DFT results

a-In–Ga–Zn–O with cation ratio In:Ga:Zn = 3:1:1, O atom (bonded to 2 In and 1 Ga; 3.00 Å from the defect) at an O vacancy holding one H (charge -1; as H on metal; the missing O was bonded to 3 In; nearest metals In at 1.8 Å, In at 1.9 Å, In at 2.1 Å, Ga at 3.5 Å and In at 3.7 Å) by r2SCAN (remark: not checked against measurements; a learned potential made the glass; it may ionize in a larger cell; metals trap two of the electrons, and in HSE06 such forms are almost never as stable as charge +1; without the cell's charged background, about 0.2 eV higher per unit of positive charge; with the core hole its sign may differ) → O 1s binding energy shift in the initial-state approximation, relative to the O mean in the pristine film 0.29 eV, initial-state contribution to the O 1s binding energy shift, referenced to the same atom with no defect present 0.06 eV
monoclinic HfO2, ruthenium at an interstitial site, spin-polarized, total moment 0 μB at charge state 0 and 1 μB at charge state -1, not the lowest-energy structure but a metastable one at charge state -1 by HSE06 + one-dimensional multiphonon theory (remark: one charge is never the lowest (negative U); from an extrapolated curve; near or past the s-wave limit, so it only shows fast capture; such values missed their lab check badly, and real capture can be far faster) → direct multiphonon-emission cross section for conduction-band electron capture at 300 K, q = 0 3.4e-14 cm², direct multiphonon-emission cross section for conduction-band electron capture at 150 K, q = 0 4.9e-14 cm², direct multiphonon-emission cross section for conduction-band electron capture at 450 K, q = 0 2.8e-14 cm², direct multiphonon electron capture coefficient at 300 K for the defect in charge state 0 3.2e-07 cm³/s, activation energy of the electron capture cross-section near 300 K, charge state 0 -0.01 eV